Simulation summary

ZrTiW2C3 in Cm by PET-OMat-S (machine-learned potential) (remark: without LO-TO splitting) -> top zone-centre optical mode 707 cm-1
ordered In0.25Ga0.75Sb0.75As0.25 in R3m, no. 160 by PET-OMAD-S (machine-learned potential) (remark: without LO-TO splitting) -> top zone-centre optical mode 238 cm-1
AsSSc2 in R-3m, no. 166 by MACE-MPA-0 (machine-learned potential) (remark: without LO-TO splitting) -> top zone-centre optical mode 255 cm-1
ordered Cs0.5Rb0.5H in P4/mmm, no. 123 by PET-MAD-S 1.6 (machine-learned potential) (remark: without LO-TO splitting) -> top zone-centre optical mode 762 cm-1
Br4Cl2Cs2Ti in I4/mmm, no. 139 by SevenNet-0 (machine-learned potential) (remark: without LO-TO splitting) -> top zone-centre optical mode 329 cm-1
SeTe2Zn3 in I-4m2, no. 119 by DFT-PBEsol (remark: without LO-TO splitting) -> top zone-centre optical mode 207 cm-1
Al4CuMn3 in Pmmm, no. 47 by SevenNet-l3i5 (machine-learned potential) (remark: without LO-TO splitting) -> top zone-centre optical mode 369 cm-1
AsP2Sr in P-1, no. 2 by PET-OMAD-S (machine-learned potential) (remark: without LO-TO splitting) -> top zone-centre optical mode 434 cm-1
Ag3LaYZn in Cm, no. 8 by SevenNet-l3i5 (machine-learned potential) (remark: without LO-TO splitting) -> top zone-centre optical mode 158 cm-1
ordered La2Ni3RhSi0.5Ge3.5 in I-42m, no. 121 by DFT-PBEsol (remark: without LO-TO splitting) -> top zone-centre optical mode 305 cm-1
K2CdCl4 in C2/m by SevenNet-0+D3(BJ) (machine-learned potential) (remark: without LO-TO splitting) -> top zone-centre optical mode 229 cm-1
Al3In3S2Te4 in Cm, no. 8 by MACE-MPA-0+D3(BJ) (machine-learned potential) (remark: without LO-TO splitting) -> top zone-centre optical mode 393 cm-1
HfHgN2 in P3m1, no. 156 by DFT (LDA) (remark: without LO-TO splitting) -> top zone-centre optical mode 673 cm-1
C12H12CrO6 in R3, no. 146 by HSE06+D3(BJ) (remark: without LO-TO splitting) -> top zone-centre optical mode 3402 cm-1
Al3SSe2 in P3m1, no. 156 by PET-OMat-S+D3(BJ) (machine-learned potential) (remark: without LO-TO splitting) -> top zone-centre optical mode 466 cm-1
ordered Ta0.75Nb0.25 in Cmcm, no. 63 by PET-MAD-S 1.6 (machine-learned potential) (remark: without LO-TO splitting) -> top zone-centre optical mode 177 cm-1
BaLaPt in P4/nmm, no. 129 by PET-MAD-S 1.6 (machine-learned potential) (remark: without LO-TO splitting) -> top zone-centre optical mode 126 cm-1
O2Sb2Se in Immm, no. 71 by MACE-MPA-0 (machine-learned potential) (remark: without LO-TO splitting) -> top zone-centre optical mode 266 cm-1
ordered Si0.5Ge0.375Sn0.125 in Pmm2, no. 25, +1.5% biaxial strain in the (010) plane by DFT-PBEsol (remark: without LO-TO splitting) -> top zone-centre optical mode 393 cm-1
CrMgO6PbZn in R3, no. 146 by PET-OMat-S (machine-learned potential) (remark: doubtful: this method may have relaxed the cell to another structure than the given one; without LO-TO splitting) -> top zone-centre optical mode 617 cm-1
Bi2Ca3MnO9 in P-3m1, no. 164 by DFT-PBEsol (remark: without LO-TO splitting) -> top zone-centre optical mode 659 cm-1
Co3Fe2Mn5 in P4/mmm, no. 123 by PET-OMat-S (machine-learned potential) (remark: without LO-TO splitting) -> top zone-centre optical mode 300 cm-1
BaPb5 in P6/mmm, no. 191 by MACE-MPA-0 (machine-learned potential) (remark: without LO-TO splitting) -> top zone-centre optical mode 94 cm-1
ordered Pd2Al1.5Ga1.5 in Pm, no. 6, Pm order with 61% unlike pairs by PET-OMAD-S (machine-learned potential) (remark: without LO-TO splitting) -> top zone-centre optical mode 329 cm-1
Ce2O6Ti in P-3m1, no. 164 by DFT-PBEsol (remark: without LO-TO splitting) -> top zone-centre optical mode 592 cm-1
ordered In0.2Al0.8P0.8As0.2 in Imm2, no. 44 by DFT-PBEsol (remark: without LO-TO splitting) -> top zone-centre optical mode 451 cm-1
ordered Ga0.5Al0.5As in P3m1, no. 156 by DFT-PBEsol (remark: without LO-TO splitting) -> top zone-centre optical mode 375 cm-1
C2SiZr in P-4m2, no. 115 by DFT (r2SCAN) (remark: without LO-TO splitting) -> top zone-centre optical mode 738 cm-1
Cd3Hg2Se4Te in R3m by PET-OMAD-S+D3(BJ) (machine-learned potential) (remark: without LO-TO splitting) -> top zone-centre optical mode 201 cm-1
Ti3W5 in Im-3m, no. 229 by DFT-PBEsol (remark: without LO-TO splitting) -> top zone-centre optical mode 288 cm-1
BaAs2F8 in C2/m by PET-MAD-S 1.6+D3(BJ) (machine-learned potential) (remark: without LO-TO splitting) -> top zone-centre optical mode 675 cm-1
TiS2, sheet by DFT (r2SCAN) (remark: without LO-TO splitting) -> top zone-centre optical mode 396 cm-1